DFT results

| compound | symmetry | case | functional | remark | result |
|---|---|---|---|---|---|
| (1-100) GaN capped with SiO2 | - | Ga atom (bonded to 4 N at 1.94 to 1.98 Å; 1.6 Å into the GaN from the interface) in a stack | HSE06 ΔSCF | atoms' shifts narrowly missed their lab check; one small model of the interface | Ga 2p chemical shift from the average binding energy in the bulk-like region of the GaN 0.43 eV |
| Si–La pair (neutral atoms, isolated) | - | lowest electronic state found | scalar-relativistic r²SCAN | - | highest occupied molecular orbital (HOMO) energy at r = 0.6 Å -3.46 eV; highest occupied molecular orbital (HOMO) energy at r = 0.7 Å -4.24 eV; highest occupied molecular orbital (HOMO) energy at r = 0.8 Å -4.22 eV; highest occupied molecular orbital (HOMO) energy at r = 0.9 Å -4.07 eV; highest occupied molecular orbital (HOMO) energy at r = 1 Å -3.23 eV; highest occupied molecular orbital (HOMO) energy at r = 1.1 Å -3.72 eV |
| reaction Ru(C2H5)Cp(CO)2* → Ru(cyclo[CCHCHCHCH])(C2H5)(CO)2* + H* on Ru(0001) precovered with 10.1 O per nm² | - | 1.59 nm² cell | rev-vdW-DF2 | this method missed its lab check on clean surfaces' barriers | activation energy (E_a) relative to the adsorbed reactant state 1.12 eV |
| CrF3⁺ → F⁺ + CrF2 in the gas phase | - | - | ωB97M-V//ωB97X-D3(BJ) | not checked against measurements | dissociation energy D_0 10.56 eV |
| O vacancy near the amorphous SiO2/amorphous InGaZnO4 interface (model 2) | - | 3.2 Å into the amorphous InGaZnO4 from interface 1, at a site bonded to 2 Ga + 1 Zn, Fermi level at the VBM of amorphous InGaZnO4, against O2 molecules | HISS | one site in one model; a nearby site is lower; a lower state of another sort isn't counted; not converged with the cell's size; a lower structure may be missing; not checked against measurements | defect formation energy in charge state +2 -1.11 eV |
| monoclinic HfO2 | P21/c | Ba on Hf's site, net spin 1 μB at charge -1 and 0 μB at charge -2 | r²SCAN | one charge is never the lowest (negative U); the host also self-traps holes; from an extrapolated curve; such barriers missed their lab check, and real ones can be far lower | classical hole capture barrier at charge -2 from the configuration coordinate diagram 0.01 eV |
| Co(CH3NC(CH2)NCH3)* → Co* + CH3NC(CH2)NCH3* on the Si-terminated CoSi2(111) surface | - | - | harmonic transition-state theory on optB88-vdW//rev-vdW-DF2 | the same calculation in rev-vdW-DF2 missed its lab check on barriers; no saddle was found on the path | log10 of the forward rate constant in s⁻¹ at 200 °C 11.7; log10 of the forward rate constant in s⁻¹ at 300 °C 12.0; log10 of the forward rate constant in s⁻¹ at 400 °C 12.3; base-10 logarithm of the per-site reverse rate constant in s⁻¹ at 300 °C and unit coverages 9.2 |
| O_N–V_Ga complex at the 180° domain wall parallel to (10-10) in wz-GaN | - | the zigzag inversion boundary IDB*, charge -2, defect at (0.333, 0.667, 0) and (0.333, 0.667, -0.5) of the non-polar parent's cell, one defect per 99 Å² of wall, wall moving held flat | HSE06 on r²SCAN+rVV10 geometries | not checked against measurements; the defect partly reverses its neighbours; uncorrected for its images' field, which can attract the wall | barrier to the wall stepping through the defect in the more favorable direction 2.113 eV; energy barrier for the domain wall to step through the defect in the harder direction 2.691 eV; overall migration barrier of the domain wall past the defect in the easier direction 3.724 eV; highest overall energy barrier for domain-wall motion past the defect in the harder direction 4.719 eV |
| gas-phase ion-pair formation e⁻ + GeCl3(acac) → GeCl2(acac)⁺ + Cl⁻ + e⁻ | - | acac: acetylacetonato | ωB97M-V//ωB97X-D3(BJ) | not checked against measurements | 0 K thermochemical threshold energy 5.79 eV |
| GeO2/Ge(001) interface with a nearby oxygen vacancy | - | 4.9 Å into the amorphous GeO2 from interface 2, at a site bonded to 2 Ge | HISS | one site in one model; not converged with the cell's size; the same calculation in HSE06 missed its lab check | ε(+2/0) − E_VBM, Ge 0.09 eV |
| amorphous Si3N4 with 4.3×10¹⁴ cm⁻² NH2 and 4.3×10¹⁴ cm⁻² NH | - | reaction N-H* + MoCl5 → N-MoCl4* + HCl at a full inhibitor layer of acetylacetone (enol) (bound by Hacac + NH2* → C5H7O2* + NH3; 3.4 per nm²), 1.16 nm² cell, gas at 10 Pa | transition-state theory on HSE06-D3(BJ)//r²SCAN+rVV10 | not checked against measurements; from a constrained structure, not a true saddle; its edge-sharing tetrahedra may be unusually reactive; one patch of a glass that a learned potential made; the slab has a lower form; with estimated vibrations | decadic logarithm of the rate coefficient in s⁻¹ for reaction out of the adsorbed state at 400 °C -35.0 |
| MoI adsorbed on Si-terminated Mo3Si(110) | - | - | RPBE//rev-vdW-DF2 | the same calculation in rev-vdW-DF2 missed its lab check | formation energy E_f with respect to solid molybdenum and gaseous HI and H2 -0.79 eV |
| unsupported (110) nanosheet of 10 cation layers taken from cubic rock-salt MgO (Fm-3m) | - | 2×2 cell, with 2 HF taken up on each face per 50 Å² cell | one-shot HSE06 on r²SCAN+rVV10 orbitals and geometries | this method missed its lab check; sensitive to the arrangement of H; the k-mesh can miss a band edge | ionization energy (IE) from the bulk VBM to the mean vacuum level of the two faces 7.88 eV |
| IrSi | Pnma | slip by [010] on (001), between atomic planes 0.80 Å apart, axes b < a < c | LDA on r²SCAN geometries | not checked against measurements | γ_us (normal relaxation only) 2773 mJ/m² |
| complex formation in water (C2H4NO2⁻ + [Sc(H2O)7]³⁺ ⇌ [Sc(C2H5NO2)(OH)(H2O)4]²⁺ + 2 H2O) | - | ligand, in any protonation state: glycinate | ωB97M-V/SMD//B3LYP-D4 with 12 explicit outer waters | this method missed its lab check; the method's mean absolute error on like measurements is 1.8 log units | base-10 logarithm of the binding constant K at 25 °C 8.0; standard Gibbs energy of reaction (Δ_rG°) at 25 °C -45.7 kJ mol⁻¹ |
| zinc-blende BP | - | Si_B, charge +1, no free-carrier scattering, 1e20 defects/cm³ | PBEsol (partly with r²SCAN force constants) + T-matrix and Boltzmann transport | the same calculation in r2SCAN missed its lab check on dopants that give free carriers | phonon thermal conductivity at room temperature with mean free paths limited to 20 nm by boundary scattering 28.1 W/mK; phonon thermal conductivity at room temperature with mean free paths limited to 100 nm by boundary scattering 69.3 W/mK; phonon thermal conductivity at room temperature with mean free paths limited to 1000 nm by boundary scattering 150 W/mK |